At the r²SCAN level, LaLuSc2O6 (space group Pmc21) shows a net magnetic moment of 0.00 μB/atom.
According to r²SCAN+rVV10, SmSbSe (space group P4/nmm) (remark: 4f moments left out) has a net magnetic moment of 0.00 μB/atom.
According to r²SCAN, Na2ZnO2 (space group Pbcn) has a net magnetic moment of 0.00 μB/atom.
According to r²SCAN+rVV10, Pb2CdWO6 (space group Cm) has a net magnetic moment of 0.00 μB/atom.
According to r²SCAN, KCuTe (space group P4/nmm) has a net magnetic moment of 0.00 μB/atom.
At the r²SCAN+rVV10 level, fluorite-type nickel disilicide shows a net magnetic moment of 0.00 μB/atom.
At the GGA-PBEsol level, Fe2Ni6N (space group Fm-3m) (remark: the magnetic order is undecided) shows a net magnetic moment of 1.02 μB/atom.
According to GGA-PBE, beryllia (space group P63/mmc) has a net magnetic moment of 0.00 μB/atom.
At the r²SCAN level, Cu5Fe3O6Cl2 (space group I-43m) shows a net magnetic moment of 0.00 μB/atom.
According to r²SCAN, Mg2In2Pb (space group I4/mmm) has a net magnetic moment of 0.00 μB/atom.
According to GGA-PBE, Co2VSn (space group Fm-3m) has a net magnetic moment of 0.75 μB/atom. When Co2VSn (Fm-3m) is measured, the saturation moment per atom is 0.3 μB (L2_1).
According to r²SCAN, LaIr3PtBe4 (space group P4/nmm) has a net magnetic moment of 0.00 μB/atom.